Simulation summary

When the pyrite-type platinum diphosphide (001) surface (8.6 Å film) is calculated with DFT (PBEsol), the γ_surf is 1.68 J m⁻².